TaFeCo [Imma]
functional: DFT-r2SCAN
wavelength at the reflectance minimum: 400 nm
R at the reflectance dip: 53 %

Zr8Pd3Au [P4/mmm]
functional: DFT-r2SCAN
reflectivity (450 nm): 60 %
reflectivity (550 nm): 60 %
reflectivity (633 nm): 63 %
reflectivity (650 nm): 64 %